[r2SCAN] SrGaSi in Pmmm: enthalpy of formation = -0.55 eV per atom
[r2SCAN] Ba3SrMo4O16 in P1: enthalpy of formation = -2.76 eV per atom
[r2SCAN] TiNi6Zn in P4/mmm: enthalpy of formation = -0.29 eV per atom
[r2SCAN] Hf8CN4 in R-3m: enthalpy of formation = -1.36 eV per atom
[r2SCAN] BaNiIn in C2/m: enthalpy of formation = -0.32 eV per atom
[r2SCAN] GaRhO3 in R-3: enthalpy of formation = -1.43 eV per atom
[r2SCAN] FrY2CuS4 in Cmcm: enthalpy of formation = -1.86 eV per atom
[r2SCAN] PbFeIO6 in P312: enthalpy of formation = -0.95 eV per atom
[r²SCAN+rVV10] C6H6LaNO8S in P-1: enthalpy of formation = -1.04 eV per atom
[r2SCAN] Y3Co2Ga9 in Immm: enthalpy of formation = -0.54 eV per atom
[r2SCAN] CePdZn in Pnma: enthalpy of formation = -0.68 eV per atom
[r2SCAN] Ta4NiRh in I422: enthalpy of formation = -0.30 eV per atom
[r2SCAN] Zr2MnGe2 in C2/m: enthalpy of formation = -0.71 eV per atom
[r²SCAN+U] K2NaMoF6 in Fm-3m: enthalpy of formation = -3.01 eV per atom
[r2SCAN] Zr6CrAs2 in P-62m: enthalpy of formation = -0.64 eV per atom
[r2SCAN] HfPd2Zn in Fm-3m: enthalpy of formation = -0.68 eV per atom
[r2SCAN] Y2Pt6B in P-3m1: enthalpy of formation = -1.00 eV per atom
[r²SCAN+rVV10] TlLaSn2Cl8 in P-1: enthalpy of formation = -1.69 eV per atom
[r2SCAN] MgIrPt2 in Cmmm: enthalpy of formation = -0.47 eV per atom
[r²SCAN+rVV10] C4H7N3O in P21/c: enthalpy of formation = -0.17 eV per atom
[r2SCAN] Li2Nb3Cl9 in C2/m: enthalpy of formation = -1.67 eV per atom
[r²SCAN+rVV10] K2TmSbTe4 in P2/m: enthalpy of formation = -1.12 eV per atom
[r2SCAN] LaNi2P2 in P4/nmm: enthalpy of formation = -1.06 eV per atom
[r2SCAN] Nb3V3Pt2 in R32: enthalpy of formation = -0.45 eV per atom